DFT results

Q: What does PBE give for strontium hafnium ruthenium oxide (Sr2HfRuO6) in C2/m?
A: The d_min(Sr–first shell) is 2.580 Å and the maximum distance from Sr to its first-shell neighbors is 3.157 Å.

Task: estimate the PBEsol result for SrTiO3 (strontium titanium trioxide) in P4mm ((001) in-plane biaxial strain of +1.6%) (remark: doubtful).
Answer: d_min(Sr–first shell) 2.749 Å

Task: estimate the PBE result for monoclinic strontium acetylide.
Answer: d_min(Sr–first shell) 2.768 Å and maximum distance from Sr to its first-shell neighbors 2.979 Å

Q: What does PBEsol give for Sr2TiRuO6 in I4/m (-0.8% biaxial strain in the (001) plane) (remark: doubtful: the run may have ended in a false, metastable or unconverged electronic or spin state)?
A: The d_min(Sr–first shell) is 2.649 Å and the maximum distance from Sr to its first-shell neighbors is 2.854 Å.